formula	space group	system	lab value	functional	remark	result
tetragonal ZrO<sub>2</sub>	-	sheared by +3% between the [100] and [001] axes	ZrO2 (tetragonal, P42/nmc): refractive index = 2.05 (film, visible region, approximate); unstrained ZrO2 (tetragonal, P42/nmc): electronic permittivity = 4.9 (average over directions)	r2SCAN+D3(BJ)	-	lowest optical phonon at the zone centre (negative if imaginary) 117.0 cm⁻¹; mean electronic relative permittivity 5.079; long-wavelength refractive index (mean over directions) 2.254
MgScTa	I4mm	-	-	PBEsol	-	lowest optical phonon at the zone centre (negative if imaginary) 141.8 cm⁻¹; resistivity from phonons at 300 K (in the basal plane) 42.74 μΩ cm; resistivity from phonons at 300 K (along c) 78.08 μΩ cm; electron-phonon coupling constant λ 0.401; electrons' mean free path at 300 K 7.698 nm
tetragonal intermetallic WCo<sub>3</sub>Al<sub>2</sub>	P4/mmm	(001) in-plane biaxial strain of -0.75%	-	PBEsol	-	lowest optical phonon at the zone centre (negative if imaginary) 126.2 cm⁻¹
cubic CuGaC<sub>4</sub>N<sub>4</sub>	P-43m	uniaxial strain ∥ [111]: -0.75%	-	r²SCAN	-	lowest optical phonon at the zone centre (negative if imaginary) 61.99 cm⁻¹; mean electronic relative permittivity 2.786; long-wavelength refractive index (mean over directions) 1.669; birefringence (extraordinary less ordinary index) -0.007
Zr5TiSn2	I4/mmm	+4.5% shear strain between [001] and [110]	-	r²SCAN	-	lowest optical phonon at the zone centre (negative if imaginary) 35.12 cm⁻¹
Hf3VC4	Pmmm	-	-	PET-OMat-S (machine-learned potential)	-	lowest optical phonon at the zone centre (negative if imaginary) 79.72 cm⁻¹
tetragonal OF<sub>2</sub>	I4<sub>1</sub>/amd	pressure: 1 GPa	-	r2SCAN+D3(BJ)	-	lowest optical phonon at the zone centre (negative if imaginary) 18.27 cm⁻¹
orthorhombic vanadium platinum silicide (V<sub>2</sub>PtSi<sub>2</sub>)	Immm	in the V<sub>2</sub>NiSi<sub>2</sub> lattice	-	PBEsol	-	lowest optical phonon at the zone centre (negative if imaginary) 106.9 cm⁻¹
orthorhombic intermetallic MnCoIrSn	Pmmm	-	-	r²SCAN	doubtful: it relaxed to a cell whose proportions differ from the given one's by over 8%	lowest optical phonon at the zone centre (negative if imaginary) 92.17 cm⁻¹
tetragonal strontium silver silicide (SrAgSi<sub>3</sub>)	I4mm	-	-	r²SCAN	-	lowest optical phonon at the zone centre (negative if imaginary) 104.5 cm⁻¹
Ti4NbCo3	P4/mmm	-	-	PBEsol	-	lowest optical phonon at the zone centre (negative if imaginary) 77.90 cm⁻¹
tetragonal intermetallic TiPd<sub>7</sub>	I4/mmm	(100) in-plane biaxial strain of -1.2%	-	PBEsol	-	lowest optical phonon at the zone centre (negative if imaginary) 108.5 cm⁻¹
SC16 GaAs	-	+2.25% biaxial (111) strain at constant perpendicular cell length	-	CHGNet 0.3.0+D3(BJ) (machine-learned potential)	-	lowest optical phonon at the zone centre (negative if imaginary) 42.85 cm⁻¹
monoclinic MgZn<sub>3</sub>S<sub>2</sub>Te<sub>2</sub>	C2	uniaxial strain ∥ [100]: -1.6%	-	HSE06	-	lowest optical phonon at the zone centre (negative if imaginary) 69.15 cm⁻¹
monoclinic indium aluminum gallium sulfide (In<sub>2</sub>AlGaS<sub>4</sub>)	Cm	-	-	PBEsol	-	lowest optical phonon at the zone centre (negative if imaginary) 14.03 cm⁻¹; mean electronic relative permittivity 9.538; long-wavelength refractive index (mean over directions) 3.088
orthorhombic Ga<sub>3</sub>BP<sub>4</sub>	Pmm2	-	-	PBEsol	-	lowest optical phonon at the zone centre (negative if imaginary) 92.72 cm⁻¹